Calculated properties

r2SCAN+U run on CuMo2O7 (P2/c) finished: wavenumber of the softest optical phonon = 31 cm⁻¹
r2SCAN+rVV10 run on Pt (Fm-3m) finished: heat of formation = 0.0 eV per atom
r2SCAN, harmonic run on BaAu₄Ga₄ (I4/m), element: Ba finished: r2SCAN-calculated lowest optical vibrational frequency at Γ (minus sign for imaginary modes) = 28 cm⁻¹, highest Γ-point phonon frequency without LO-TO splitting (r2SCAN) = 218 cm⁻¹, min. cell-doubling phonon freq. (r2SCAN, imaginary as negative) = 13 cm⁻¹, phonon ω_min (r2SCAN, negative if imaginary, else 0) = 0 cm⁻¹, maximum phonon wavenumber at the r2SCAN level = 222 cm⁻¹, average phonon frequency (r2SCAN) = 108 cm⁻¹
r²SCAN run on Fe₃Zn₁₀ (Fmm2) finished: net magnetization = 0.5 Bohr magnetons per atom
Boltzmann equation in r2SCAN run on walstromite (BaCa₂Si₃O₉) finished: off-diagonal fraction κOD/κL at 300 K (BTE, r2SCAN) = 16.42 %, ratio of κL in the most conductive direction to that in the least conductive at 300 K (Boltzmann transport, r²SCAN) = 1.29, minimum principal component of κph(300 K) from the BTE at the r²SCAN level = 2.16 W/mK, r2SCAN average phonon linewidth-to-frequency ratio at 300 K = 2.1 %, κl,avg (300 K, phonon BTE, r2SCAN) = 2.42 W/mK
r2SCAN+rVV10 run on ordered Cd₀.₇₅Zn₀.₂₅Te (P4̄3m) finished: K0 = 45 GPa
r2SCAN+rVV10 with independent particles and r2SCAN+rVV10's gap, at 589 nm run on ZrO₂ (P4₂/nmc), gap: own, wavelength: 589, thickness: 500 finished: refractive index at 589 nm (for photon energies below the direct gap) = 2.33, refractive-index anisotropy Δn at 589 nm (when below the direct energy gap) = 0.123
r²SCAN run on Ta₄NbGe₃ (I4/mcm) finished: volume per atom = 16 Å3/atom
r²SCAN run on Y₃ZnN(0 0 1) (Pnma) finished: E_surf = 1.4 J m⁻²
r²SCAN run on Rb2PtC2 (P-3m1) finished: shear elastic modulus = 18 GPa, Young's modulus (Y) = 46 GPa
HSE run on Lu₂GeTe (R3̄m) (remark: without scattering by electrons; metallic, and in good metals electrons carry most of the heat; the lattice part leaves out scattering by electrons, so may be too high) finished: HSE06 lattice thermal conductivity in the a direction at 300 K from the phonon BTE = 10.66 W/mK, lattice thermal conductivity along the b axis at 300 K from the Boltzmann transport equation with HSE06 = 10.66 W/mK, κL along c at 300 K (HSE06, phonon BTE) = 8.93 W/mK, Tr(κL)/3 of the isotope-pure crystal at 300 K from the phonon Boltzmann equation with HSE06 = 10.29 W/mK, κph at 300 K along the most thermally conductive direction, from the BTE at the HSE06 level = 10.66 W/mK
r2SCAN0, of the electrons alone, at long wavelengths run on scheelite-type BaWO₄ (I4₁/a) finished: refractive index anisotropy (Δn) = 0.002, index of refraction (n) = 1.754 [experiment: refractive index = 1.84 (tetragonal, at 1064 nm)]
r²SCAN run on Fe₁₃Sn₂(1 2̄ 1) (P1̄) finished: E_surf = 1.9 J m⁻²
Meep, on r2SCAN run on ZrNi₄Ge₂ (P4₂/mnm) finished: WGP extinction ratio at 365 nm = 23.0 dB, pass-axis transmittance of the wire grid at 365 nm = 65 %
r²SCAN run on Ti₃AlO(1 3 0) (Cmcm) finished: electron work function = 3.9 eV
r2SCAN+rVV10 run on chalcopyrite In₀.₅Ga₀.₅P finished: net magnetization = 0.0 Bohr magnetons per atom
TASK run on SrTi₂O₅ (Cmcm) finished: excess of the minimum direct energy gap over Eg (DFT, TASK functional) = 0.01 eV
r2SCAN+U run on Li₂TiV₂O₆ (C2/m) (remark: without scattering by spins) finished: BTE-calculated LTC along the a axis at 300 K using r2SCAN+U = 9.69 W/mK, lattice thermal conductivity along the b axis at 300 K (BTE, r2SCAN+U) = 4.42 W/mK, κph ∥ c (300 K, BTE, r2SCAN with Hubbard U) = 5.05 W/mK, lattice thermal conductivity along the most conductive direction at 300 K (BTE, r2SCAN+U) = 9.70 W/mK, orientation-averaged κph at 300 K with all elements monoisotopic (Boltzmann transport, r2SCAN with a Hubbard U correction) = 6.82 W/mK
r2SCAN+rVV10 run on La₃AgSnSe₇ (P6₃) finished: K0 = 56 GPa
PBEsol, with HSE06's band energies run on ordered Cs₀.₅Rb₀.₅SH (I4/m) finished: electron mobility along the c axis of a tetragonal, trigonal or hexagonal crystal = 45 cm² V⁻¹ s⁻¹
r²SCAN run on LuMn₄Al₈(1 0 1) (I4/mmm) finished: E_surf = 1.7 J m⁻²
r2SCAN, with independent particles run on Ag₃TiSe₄ (P4̄3m) finished: film k at 193 nm = 0.98, refractive index n of the film at 193 nm = 1.87
HSE run on Ce3GeO8 (I-42m) finished: computed Eg (direct) = 3.41 eV, computed E_gap with SO coupling = 3.26 eV
HSE run on Rb₂SbF₅ (Cmcm) finished: static k value = 8
Boltzmann equation in r2SCAN run on alpha-PbBiVO₅ finished: ⟨Γ/ω⟩ (phonon BTE, r2SCAN, 300 K) = 11.26 %
r²SCAN run on Mn₂Pd₅Zn(1 0 0) (Cmmm) finished: E_surf = 1.6 J m⁻²
r2SCAN+DMFT at 600 K with no U on the anions run on NiWO₄ (P2/c) finished: E(α = 5 μm⁻¹) in DMFT (insulator) = 3.4 eV, DMFT solar absorptance of an insulating film 200 nm thick = 3 %, α(633 nm) from DMFT = 0.0 per μm, reflectivity at 633 nm (DMFT) = 17 %, paramagnetic band gap in the DMFT optical calculation = 3.2 eV [experiment: band gap = 2.97 eV (wolframite)]
r²SCAN run on Nb₂O₂(Se₂O₅)(SeO₃)₂(0 1 0) (Pc) finished: E_surf = 0.6 J m⁻²
r2SCAN+rVV10 run on Ti5Bi (P-62m) finished: volume per atom = 18 Å3/atom
DD-r2SCANH with spin-orbit coupling run on Sr₄Al₆O₁₂Te sodalite finished: difference between the lowest direct and fundamental band gaps (E_dir − Eg) in DD-r2SCANH = 0.00 eV
r²SCAN run on Be₄TeO₇ (F4̄3m) finished: heat of formation = -2.4 eV per atom
r2SCAN+rVV10 run on HfTeSe₄ (P2/m) finished: ρ = 6.43 g/cm^3, E_hull (compound itself excluded from the hull) = 31 meV atom⁻¹, E_coh = 4.09 eV per atom